## Mo2W2STe7 in Cm
DFT-LDA results
remark: doubtful: it includes the strain energy of another functional's geometry
energy of formation: -0.29 eV per atom